Computed values

When the etch step (*Si)(*SiH)2SiH + HBr(g) → (*Si)(*SiH)2SiBr + H2(g) (HBr replacing H) on Si(110):H (1 H per top Si) (computational cell spanning 1.25 nm² in the surface plane) is calculated with RPBE//r²SCAN+rVV10 (remark: r2SCAN+rVV10 missed its lab check on barriers), the E(TS) − E(adsorbed reactants) is 1.34 eV, the ΔE‡ measured from the separated reactants is 1.38 eV and the activation energy of the reverse reaction starting from the adsorbed products is 0.97 eV.
When the reaction O-H* + SiPh(OMe)3 → O-SiPh(OMe)2* + MeOH (SiPh(OMe)3 = trimethoxy(phenyl)silane) on SiOCH model surface of methylated a-SiO2 (2.8 Si-CH3/nm², 1.4 OH/nm²) (cell footprint 1.45 nm²) is calculated with ωB97M-V//r²SCAN+rVV10 (remark: r2SCAN+rVV10 missed its lab check on barriers; one patch of a glass that a learned potential made; the slab may have a lower form), the ETS − EIS, with the adsorbed state as initial state (IS) is 1.38 eV and the transition-state energy referenced to the reactants at infinite separation is 0.15 eV.
We ran RPBE//r²SCAN+rVV10 on the reaction CH3* + H* → CH4(g) (recombinative desorption) at two neighbouring rebonded atoms at a step's foot (Ge-CH3 and Ge-H) on otherwise Cl-covered Si(001)-2×1 with rebonded SB steps (4.73 nm² cell) (remark: r2SCAN+rVV10 missed its lab check on barriers; a state with two lone dangling bonds may have a lower, spin-polarized form) and found that its activation energy barrier (Ea) is 2.21 eV and its reverse reaction barrier relative to the adsorbed product state is 1.34 eV.
We ran RPBE//r²SCAN+rVV10 on the reaction Ru(EtCp)(dmpd) → Ru(EtCp)* + dmpd* (Ru(EtCp)(dmpd) = (2,4-dimethylpentadienyl)(ethylcyclopentadienyl)ruthenium) on clean (100) surface of TiN (cell footprint 1.16 nm²) (remark: r2SCAN+rVV10 missed its lab check on barriers; a higher saddle may lie on the way; crowded by its periodic images; its electronic state is in doubt) and found that its ETS − EIS, with the adsorbed state as initial state (IS) is 2.32 eV.
When the reaction N-H* + Ru(EtCp)(NC4H4) → N-Ru(EtCp)* + pyrrole (Ru(EtCp)(NC4H4) = (ethylcyclopentadienyl)(pyrrolyl)ruthenium) on β-Si3N4(0001) with mixed OH/NH termination (6.0 and 6.0 groups per nm², respectively) (cell footprint 1.50 nm²) is calculated with rev-vdW-DF2//r²SCAN+rVV10 (remark: r2SCAN+rVV10 missed its lab check on barriers; a higher saddle may lie on the way; other bonds change too; the saddle may be that of another motion; the slab has a lower form), the ETS − EIS, with the adsorbed state as initial state (IS) is 1.51 eV and the transition-state energy referenced to the reactants at infinite separation is 0.53 eV.
When the reaction O-H* + Hf(NEtMe)4 → O-Hf(NEtMe)3* + HNEtMe (Hf(NEtMe)4 = tetrakis(ethylmethylamido)hafnium) at a full inhibitor layer of bis(dimethylamino)dimethylsilane (bound by SiMe2(NMe2)2 + H* → SiC4H12N* + C2H7N; 1.7 per nm²), less one molecule per cell, on amorphous HfO2 with 6.7 OH per nm² (1.19 nm² cell) is calculated with optB88-vdW//r²SCAN+rVV10 (remark: not checked against measurements; crowded by its periodic images; one patch of a glass that a learned potential made; other bonds change too), the ETS − EIS, with the adsorbed state as initial state (IS) is 0.16 eV.